Formula; Symmetry; System; Functional; Magnitude of ΔV per incorporated K atom [Å^3]; Average K intercalation voltage [V]; Gravimetric capacity when filled with K [mAh/g]
TiOF2; Amm2; element: K; r²SCAN+U; 5.3; 2.78; 78
K2WF7; P21; element: K; r²SCAN+U; 5.6; 3.10; 62